Formula, Symmetry, Case, Functional, Lattice constant a [Å], Lattice constant c [Å], Density [g/cm³], Mean distance to the nearest neighbour [Å], Shortest distance from Mg to its first shell of neighbours [Å], Longest distance from Mg to its first shell of neighbours [Å]
Mg3Y4Ga, "P4/mmm, tetragonal", +1.5% biaxial strain parallel to (001), r2SCAN, 3.784, 14.86, 3.889, 3.233, 3.271, 3.811